Computed values

With DFT (r2SCAN), we obtain for TlLa3O6 (Cmc21, orthorhombic) an electron mass (along c) of 0.58 m_e, an electron mass (along b) of 0.80 m_e and an electron mass (along a) of 0.92 m_e.
Calculations on Zr4Zn3 (I4/mmm, tetragonal) with DFT (r2SCAN) yield a nearest neighbours (Zn–Zn) of 2.62 Å and a nearest neighbours (Zr–Zn) of 2.93 Å.
Calculations on K2CuMnSe4 (Fddd) with r2SCAN+rVV10 yield an electrons per atom (filled shells, Se 4p) of 4.8 and a band centre from the Fermi level (filled shells, Se 4p) of -2.57 eV.
Calculations on SbAs (R-3m, rhombohedral) with r2SCAN+rVV10 yield an interband ε2 (0.5 eV) of 56, an interband ε2 (0.75 eV) of 45, an interband ε2 (1 eV) of 39, an interband ε2 (1.25 eV) of 38, an interband ε2 (1.5 eV) of 38 and an interband ε2 (2 eV) of 33.
With r2SCAN+rVV10, we obtain for Cs2EuCl4 (I4/mmm, tetragonal) an electron mass (in the ab plane) of 0.42 m_e and an electron mass (along c) of 0.89 m_e.
Calculations on Fe2WSi (P4/mmm) with DFT (r2SCAN) yield a mean Bader charge (Fe) of -0.13 e, a mean Bader charge (W) of 0.31 e and a mean Bader charge (Si) of -0.06 e.
With r2SCAN+U+rVV10, we obtain for Cs2WSCl5 (I4mm, tetragonal) an energy above hull of 39 meV/atom and a density of 4.14 g/cm³.
With DFT (r2SCAN), we obtain for Ag7PaSe6 (R3, rhombohedral) a nearest neighbours (Ag–Se) of 2.58 Å and a nearest neighbours (Pa–Se) of 2.81 Å.